We ran HSE06 hybrid DFT on Ge on Al's site next to Si on Al's site in α-Al2O3 in R-3c (charge +1, spin 1/2, about C1 symmetry, nucleus: O with 3 Al at 1.84 to 1.94 Å and 1 Ge at 2.14 Å, 2.14 Å from the atom with the most spin) (remark: this charge is never the stable one) and found that its p-projected spin magnetization within the atom's PAW sphere is 0.059 electrons.
When a substitutional osmium impurity at the hafnium site (Os(Hf)) in monoclinic HfO₂ in P2₁/c (charge -1, spin 1/2, about C1 symmetry, nucleus: O with 3 Hf at 2.12 to 2.26 Å and 1 Os at 2.18 Å, 2.18 Å from the atom with the most spin) is calculated with HSE06 hybrid DFT, the p-projected spin magnetization within the atom's PAW sphere is 0.010 electrons.
When the yttrium–hydrogen complex (Y(Zr)–Hᵢ) in monoclinic ZrO₂ in P2₁/c (charge +1, spin 1/2, about C1 symmetry, nucleus: O with 3 Zr at 2.06 to 2.14 Å, 4.96 Å from the atom with the most spin) is calculated with HSE06 hybrid DFT (remark: a lower, rearranged state exists), the p-projected spin magnetization within the atom's PAW sphere is 0.019 electrons.
We ran HSE06 hybrid DFT on a substitutional ruthenium impurity at the zinc site (Ru(Zn)) in O1 Zn1 (charge 0, spin 2, about Cs symmetry, nucleus: O with 4 Zn at 1.98 to 1.99 Å, 3.11 Å from the atom with the most spin) and found that its p-projected spin magnetization within the atom's PAW sphere is 0.010 electrons.
When N on O's site next to N on O's site in rutile SnO2 in P42/mnm (charge -1, spin 1/2, about Cs symmetry, nucleus: N with 3 Sn at 2.01 to 2.02 Å, part of the defect, 3.32 Å from the atom with the most spin) is calculated with HSE06 hybrid DFT, the p-projected spin magnetization within the atom's PAW sphere is 0.034 electrons.
We ran HSE06 hybrid DFT on the aluminum–beryllium complex (Al(B)–Be(B)) in hexagonal BN (at the measured lattice, charge 0, spin 1/2, about C1 symmetry, nucleus: N with 1 B at 1.41 Å, 1 Be at 1.59 Å and 1 Al at 1.79 Å, with the most spin) and found that its p-projected spin magnetization within the atom's PAW sphere is 0.477 electrons.
When the germanium–silicon complex (Ge(Si)–Si(N)) in beta-Si₃N₄ in P6₃/m (charge +2, spin 1/2, on the N site with 3 Si at a mean 1.74 Å, about Cs symmetry, nucleus: N with 3 Si at 1.72 to 1.74 Å, 3.99 Å from the atom with the most spin, mean of 2 alike) is calculated with HSE06 hybrid DFT, the p-projected spin magnetization within the atom's PAW sphere is 0.007 electrons.
We ran HSE06 hybrid DFT on the fluorine–scandium complex (F(O)–Sc(Mg)) in Mg1 O1 (charge 0, spin 1, about Cs symmetry, nucleus: O with 6 Mg at 2.06 to 2.14 Å, 3.62 Å from the atom with the most spin) (remark: the ground state is unsure) and found that its p-projected spin magnetization within the atom's PAW sphere is 0.026 electrons.